DFT results

Calculations on monoclinic Cu16 Hg7 Re1 S8 Si8 Te24 (Cm, monoclinic) with r2SCAN+rVV10 yield a bulk modulus of 61 GPa.